First-principles data

With r²SCAN + one-dimensional multiphonon theory with HSE06 coupling, we obtain for the N–vacancy complex (NO–VO) in baddeleyite-type hafnium oxide (4-fold Hf-coordinated O site (mean distance 2.20 Å) and 4-fold Hf-coordinated O site (mean distance 2.20 Å), total magnetic moment 1 μB for q = 0 and 0 μB for q = -1, metastable configuration for q = 0) (remark: such values missed their lab check badly, and real capture can be far faster) an electron capture cross section by direct multiphonon emission at room temperature for the defect in charge state 0 of 1.8e-15 cm².
Calculations on a native Si interstitial (Siᵢ) in 3C-silicon carbide (net magnetization 1 μB (q = +1), 0 μB (q = 0)) with DD-r²SCAN + one-dimensional multiphonon theory with HSE06 coupling (remark: one charge is never the lowest (negative U); from an extrapolated curve; other routes probably dominate; such values missed their lab check badly, and real capture can be far faster) yield a hole capture cross section by direct multiphonon emission at room temperature for the defect in charge state 0 of 1.7e-23 cm².
With DD-r²SCAN + one-dimensional multiphonon theory with HSE06 coupling, we obtain for the C–Te complex (CSi–TeSi) in diamond cubic silicon in Fd3̄m (net magnetization 1 μB (q = +1), 0 μB (q = 0)) (remark: from an extrapolated curve; other routes probably dominate; such values missed their lab check badly, and real capture can be far faster) an electron capture cross section by direct multiphonon emission at room temperature for the defect in charge state +1 of 3.7e-19 cm² and a hole capture cross section by direct multiphonon emission at room temperature for the defect in charge state 0 of 6.5e-18 cm².